Simulation summary

Formula; Symmetry; Case; Method; Remark; Calculated E_gap at the surface [eV]
(100) Nb2 O6 V1 surface; P42/mnm; terminated by 3 O, with Nb2V beneath; r2SCAN; -; 0.00
(110) Ag2 Be1 Se4 Si1 surface; I-4; terminated by half a plane of AgBe, with Se beneath; r2SCAN; -; 1.89
(001) K2Na(CO3)(HCO3)·2H2O surface; Pnma; H-terminated, with 2 O beneath; r2SCAN+rVV10; -; 3.80
Dy2O3; P-3m1; (0001) surface, ending in O over Dy; r2SCAN; 4f levels left out; 4.71
(10-1) C18H16CdN14O2 surface; P-1; terminated by 2 H, with C beneath; r2SCAN+rVV10; -; 3.55
(110) Al4 Ba1 O7 surface; C2/c; AlO-terminated, with O beneath; r2SCAN; -; 3.55
(010) Ba3 O1 Sb2 surface; Pbam; Ba-terminated, with O beneath; r2SCAN+rVV10; -; 0.56
(001) F5 N2 Sb1 surface; Immm; terminated by 2 F, with SbN2F beneath; r2SCAN+rVV10; -; 5.16
(10-1) As2 Ba1 In2 surface; P2/m; terminated by half a plane of Ba, with Ba beneath; r2SCAN+rVV10; -; 0.31
(100) Bi1 Li1 Sr1 surface; Pnma; terminated by half a plane of Sr, with Li, Bi, Bi, Li, 2 Sr and Li beneath; r2SCAN+rVV10; -; 0.32
(102) Be1 Hg3 S4 surface; I-42m; S-terminated, with Hg3BeS2 beneath; r2SCAN; -; 0.79
(010) Bi1 Te2 surface; C2/m; Bi1 Te2-terminated, with Bi1 Te2 beneath; r2SCAN+rVV10; -; 0.50
CuAlTeS; Cc; (010) surface, ending in Al over TeS; r2SCAN; -; 1.40
(001) Bi1 Cu1 O3 surface; Pnma; terminated by Bi (out of Bi2Cu2), with 2 O, O, BiCu2 (out of Bi2Cu2) and O beneath; r2SCAN; -; 0.34
(001) MoO3-II surface; P21/m; O-terminated, with Mo beneath; r2SCAN+rVV10; -; 2.33
(111) alpha-Ca3N2 surface; -; terminated by 3 Ca, with 3 Ca and 3 Ca beneath; r2SCAN; -; 0.68
(021) Br3 Sm1 surface; Cmcm; Br-terminated, with Sm beneath; r2SCAN+rVV10; 4f levels left out; 3.03
(112) Ag1 O8 Pd1 S2 surface; C2/m; O-terminated, with O beneath; r2SCAN; -; 0.35
(010) Cs1 F1 O3 S1 surface; P21/c; OF-terminated, with Cs beneath; r2SCAN; -; 6.02
(0001) Ca1 Cr1 O6 Te1 surface; P-31c; terminated by half a plane of Ca, with 3 O beneath; r2SCAN; -; 0.57
(01-15) delafossite LuAgO2 surface; -; terminated by half a plane of Ag, with O beneath; r2SCAN; -; 2.10
(10-10) Ba1 O3 Sr2 surface; P-3m1; terminated by half a plane of BaO, with SrO beneath; r2SCAN; -; 2.47
(110) Ga2 H12 N3 O12 P3 surface; C2/c; HO-terminated, with HO and N2H2P beneath; r2SCAN; -; 4.90
(103) Co1 Cu2 O2 S2 Sr2 surface; I4/mmm; terminated by half a plane of OS2, with Cu beneath; r2SCAN; -; 1.04